Computed values

TaMoC (C2/m) (face: (1 0 0)) was studied in r²SCAN, where its γ_(100) for the most stable termination equals 2.82 J/m² and its Φ_(100) (most stable termination) equals 4.68 eV.
Within r²SCAN, BaNb7O9 (P4/mmm, no. 123) (face: (1 0 0)) is found to have a γ_(100) for the most stable termination of 0.84 J/m² and a Φ_(100) (most stable termination) of 2.46 eV.